First-principles data

According to r2SCAN+SOC, In-site Al (site 1 of 2) in Ag2 In1 (#189) (1 of 9 replaced) (remark: doubtful: the k-mesh, or the interpolation on it, may be too coarse) has a density of states within about 0.4 eV of the Fermi energy of 0.284 states/eV per atom.

At the HSEsol level, Mn3 Ni1 Ta2 (#194) shows a density of states within about 0.4 eV of the Fermi energy of 0.569 states/eV per atom.